Q: What does r²SCAN+D3(BJ) give for the (110) ordered CsBr0.5I0.5 surface [P4/mmm] (15.5 Å film)?
A: The calculated direct gap Eg,dir is 4.375 eV.